Calculations on vacancy-ordered double perovskite Rb2TiCl6 (Fm-3m) with PET-OMat-S (machine-learned potential) yield a lowest optical phonon at the zone centre (negative if imaginary) of 20.77 cm⁻¹.
With GFN1-xTB (tight binding), we obtain for SnSi₅C₄Ge₂ (P3m1, #156) (uniaxially strained by +1.2% along [11̄00]) a density of states within about 0.4 eV of the Fermi level of 0.114 states/eV per atom, an energy relative to the unstrained cell of 1.113 meV/atom and a uniaxial stress, positive in tension of 2.084 GPa.
Calculations on HgZnTe₂ (P3m1, #156) (ordered, space group P3m1, 17% unlike pairs) with DFT-PBE yield a density of 6.527 g/cm³, a mean distance to the nearest neighbour of 2.752 Å, a lattice constant a of 4.535 Å and a lattice constant c of 22.33 Å.
With PET-OMat-S (machine-learned potential), we obtain for LaHf2Zr (Pmm2) a lowest optical phonon at the zone centre (negative if imaginary) of 60.00 cm⁻¹.
Calculations on Pr2MgSnO6 (P4/mmm) (at 5 GPa) with PET-OMat-S (machine-learned potential) yield a volume of 12.6 Å³ per atom.
With PBE+U, we obtain for Li₂Ti₂MnO₇ (P2₁/m, #11) a lattice constant a of 7.490 Å, a lattice constant b of 3.775 Å, a lattice constant c of 9.321 Å and a β of the conventional cell of 96.40 °.
With DFT-PBE, we obtain for ScInGa₂O₆ (R3, #146) (remark: doubtful) a hole mass (harmonic mean over directions) of 1.904 m_e.
With DFT-HSE06, we obtain for SnSi₄Ge₅ (I4̄m2, #119) a calculated smallest direct gap of 0.889 eV.